First-principles data

harmonic transition-state theory on optB88-vdW//rev-vdW-DF2 gives the reaction CH2C* → CH2* + C* on Mo/Si-terminated tetragonal MoSi2(110) (remark: the same calculation in rev-vdW-DF2 missed its lab check on barriers) a base-10 logarithm of the forward reaction rate constant in s⁻¹ at 200 °C of -6.3, a base-10 logarithm of the forward reaction rate constant in s⁻¹ at 300 °C of -3.0, a base-10 logarithm of the forward reaction rate constant in s⁻¹ at 400 °C of -0.6 and a log₁₀(k_−1/s⁻¹), reverse step, per site with θ = 1 for each reacting adsorbate, T = 300 °C of 0.6.
harmonic transition-state theory on rev-vdW-DF2 predicts that the *MoO(N(CH3)2) → *Mo(N(CH3)2) + *O step on molybdenum (110) (remark: this method missed its lab check on barriers; no saddle, as the path falls straight to the products) has a base-10 logarithm of the forward reaction rate constant in s⁻¹ at 200 °C of 8.4, a base-10 logarithm of the forward reaction rate constant in s⁻¹ at 300 °C of 9.2, a base-10 logarithm of the forward reaction rate constant in s⁻¹ at 400 °C of 9.7 and a log₁₀(k_−1/s⁻¹), reverse step, per site with θ = 1 for each reacting adsorbate, T = 300 °C of 9.4.